Computed values

Q: What does HSE06 give for GeC [Cm, No. 8]?
A: The computed widest gap near the Fermi level is 2.823 eV and the computed gap between filled and empty levels is 2.823 eV.

Q: What does SevenNet-l3i5 (machine-learned potential) give for Bi2Ba3Na3P [P-6, No. 174]?
A: The transverse speed of sound in a polycrystal is 1.689 km/s and the elastic Debye temperature is 172.0 K.